Simulation summary

* Y2Si3 in Cmcm, (131) surface: DFT (r2SCAN) surface energy 0.86 J/m²
* Zr₂GeAsS₄ in P3̄m1, #164, NSP calculation: hybrid DFT (HSE06) computed least direct gap 1.24 eV, density 3.67 g/cm³